DFT results

With DFT (r2SCAN), we obtain for Zr on La's site next to interstitial O in hexagonal La2O3 (P-3m1) (charge +1, on the O site with 6 La at 2.73 Å) (remark: such values missed their lab check, which had only other elements) an initial-state La 3d core-level binding-energy shift relative to the perfect crystal, averaged over 2 atoms 3.1 Å from the defect center of 0.12 eV, an initial-state La 3d BE shift vs. pristine bulk (one atom, 3.4 Å from defect center) of 0.23 eV, an initial-state La 3d BE shift vs. pristine bulk (one atom, 3.7 Å from defect center) of -0.05 eV and an initial-state La 3d BE shift vs. pristine bulk (one atom, 4.5 Å from defect center) of 0.25 eV.